Computed values

With RPBE//r2SCAN+rVV10, we obtain for the etch step (*O)3SiF + CF3(g) → (*O)2SiF(CF3) + *O• (CF3• breaking the Si-O back bond, from the Si side) on fluorine-covered α-cristobalite SiO2(101) at 4.9 F atoms/nm² (lateral cell size: 1.63 nm²) (remark: not checked against measurements) an adsorption energy ΔE_ads of the unreacted species (more negative = more strongly bound) of 0.17 eV and a reaction energy ΔE_r (product relative to isolated reactants) of 2.47 eV.